Calculated properties

DFT-LDA predicts that AgCuAl6 (P4/mmm) (under biaxial strain of +1.6% in the (001) plane) has a lattice strain Δd/d_0 of the (001) planes of -1.234 %.